{"compound": "trigonal Cr₃NbTi₂N₆", "space_group": "P3m1, no. 156", "method": "r²SCAN", "length of lattice vector a [Å]": 2.999, "unit-cell parameter c [Å]": 14.55}
{"compound": "In4N2PAs", "space_group": "P3m1", "system": "Te substituting for P, 1 in 4", "method": "r²SCAN", "length of lattice vector a [Å]": 3.911, "unit-cell parameter c [Å]": 12.95, "⟨d⟩ from the doped site to its 4 NNs [Å]": 2.811, "per-atom volume change ΔV/V0 [%]": 2.865}